Simulation summary

- molybdenum phosphide (space group P-6m2, no. 187), unsupported 2.39-nm-thick nanosheet with (0001) faces, made, 15 atomic layers, both faces Mo-terminated, 300 K, current along [11-20]: PBEsol + non-self-consistent spin-orbit coupling on rescaled r2SCAN geometries (remark: not checked against measurements) ballistic conductance per unit width 19.2 G₀/nm, specific ballistic conductance G_b/A 0.630 ×10¹⁵ S/m², bulk-normalized ballistic conductance per area 1.00, fraction of bulk conductivity at the same constant scattering time 0.667
- cobalt monosilicide (space group P213, no. 198), unsupported 0.66-nm-thick nanosheet with (100) faces, made, 12 atomic layers, both faces Co/Si-terminated and cut 0.87 Å above the next Co/Si layer, 300 K, current along the less conductive in-plane <100> axis: PBEsol on rescaled r2SCAN geometries (remark: not checked against measurements; functionals differ widely on its moments) ballistic Landauer conductance per unit width at μ − E_F = -0.2 eV 2.71 G₀/nm, ballistic Landauer conductance per unit width at μ − E_F = -0.1 eV 2.75 G₀/nm, ballistic Landauer conductance per unit width at μ − E_F = +0.1 eV 4.02 G₀/nm, ballistic Landauer conductance per unit width at μ − E_F = +0.2 eV 4.12 G₀/nm